According to optB86b-vdW, niobium(IV) fluoride [I4/mmm, tetragonal] (uniaxially strained by +2% along [100]) has an atomic volume of 13.5 Å^3/atom.
According to PET-OMat-S (machine-learned potential), CaCo2O6 [P-31m, trigonal] (uniaxially strained by +0.75% along [11-20]) has an atomic volume of 11.5 Å^3/atom.
At the PET-OMAD-S+D3(BJ) (machine-learned potential) level, GeGaAsTe [P3m1, trigonal] (remark: doubtful: it relaxed to a cell whose proportions differ from the given one's by over 8%) shows a polycrystalline shear modulus in the Voigt-Reuss-Hill approximation of 23.94 GPa, a VRH-averaged elastic modulus E of 60.22 GPa, a stiffness matrix element C11 of 98.63 GPa, a stiffness matrix element C12 of 29.30 GPa, a stiffness matrix element C13 of 29.63 GPa and a stiffness matrix element C33 of 38.83 GPa.
According to PET-OMat-S (machine-learned potential), CaRu2SiP [I4mm, tetragonal] has an atomic volume of 16.6 Å^3/atom.
According to r2SCAN meta-GGA, CuAuSn [P42/mmc, tetragonal] has a DOS near EF (about ±0.4 eV) of 0.357 states/eV per atom and a maximum zone-centre vibrational frequency of the computational cell of 201.3 cm-1.
According to PET-OMat-S (machine-learned potential), Be4Se3O [P-43m, cubic] (uniaxially strained by -1% along [110]) has a strain energy of 0.783 meV per atom and an applied uniaxial stress (σ > 0 for tension) of -1.718 GPa.
According to PET-OMat-S (machine-learned potential), LiMgSeI [R3m, rhombohedral] has a stiffness matrix element C44 of 7.16 GPa, a VRH Poisson's ratio of 0.343, a vL (polycrystal) of 3.489 km/s, a transverse acoustic velocity vT in polycrystalline form of 1.708 km/s and a ΘD (elastic) of 184.9 K.
At the BEEF-vdW level, Ge3Si6C [Cm] shows an atomic volume of 19.3 Å^3/atom.